With GGA-PBEsol, we obtain for BaSrPb2S4 (P2/m) (on the lattice of BaSrPb2Se4) a theoretical band-gap energy of 1.64 eV. Calculations on HfCr3N2 (#99) with optB86b-vdW (remark: doubtful) yield a theoretical band-gap energy of 0.00 eV.